A 2D slab of WReS₃Se in Cm (2 layers) was studied in HISS+SOC (remark: doubtful), where its work function equals 4.27 eV.
Within hybrid DFT (HSE06), the (111) facet of Ti₂Rh₆B in Fm-3m (9.0 Å film) is found to have a calculated band gap of 0.00 eV.